Simulation summary

compound, system, functional, remark, ground-state C partial charge from intrinsic atomic orbitals [e]
nitrided SiO2 on the (0001) and (000-1) faces of 4H-SiC, C atom (bonded to 3 Si at 1.83 to 1.85 Å and 1 Al at 1.91 Å; bonded to the added Al; 4.0 Å into the 4H-SiC from the interface at the Si face (0001) of 4H-SiC) at Al on Si's site with added H (charge 0; 1.5 Å into the 4H-SiC from the interface at the Si face (0001) of 4H-SiC) in a stack, hybrid DFT (HSE06), one small model of the interface, -1.15